Computed values

Experimentally, Ta2O5 (phase not stated) has a band gap of 4.2 eV (300 K). HSE06@PBE gives tantalum pentoxide (Cmmm) a calculated band gap of 3.98 eV.
As measured, bulk Bi1 Sb1 Se2 Te1 (phase not stated) has a band gap of 0.3 eV (single crystal, approximate, bulk gap of topological insulator). PBE+D3(BJ) predicts that a sheet of Bi1 Sb1 Se2 Te1 (R3m) (2 layers) has a calculated band gap of 0.57 eV.
DFT (PBE) predicts that Be5CdO6 (Cm) has a volume of 8.4 Å³/atom.
DFT (PBE) gives a (11-20) slab of Br1 Cl1 K2 (R-3m) (6.6 Å film) an ionization energy of 5.40 eV.